Simulation summary

compound  symmetry  case  method  remark  DOS near EF (about ±0.4 eV) [states/eV per atom]  spin polarization near EF [%]  net spin magnetic moment per cell [μB]  max. atomic spin moment ms [μB]
V9Te8  P1  Bi_V defect (site 1 of 9), 1/18 substitution  r²SCAN  doubtful  0.402  64.20  24  2.518